- HfZrSe2Te2 [P-3m1, #164]: DFT-LDA (remark: doubtful: it includes the strain energy of another functional's geometry) energy of formation -1.07 eV per atom
- WMoS2Se2 [P-3m1, #164]: r2SCAN+D3(BJ) mean electron mass 0.69 electron masses
- Pb2ZrSnO6 [R3m, #160], uniaxially strained by -2.25% along [0001]: GGA-PBE lattice constant a 5.919 Å, lattice constant c 14.34 Å, density 8.247 g/cm³, mean distance to the nearest neighbour 2.138 Å, shortest distance from Sn to its first shell of neighbours 2.050 Å, longest distance from Sn to its first shell of neighbours 2.121 Å
- RbF, sheet: HSE06@PBE ionization potential 7.32 eV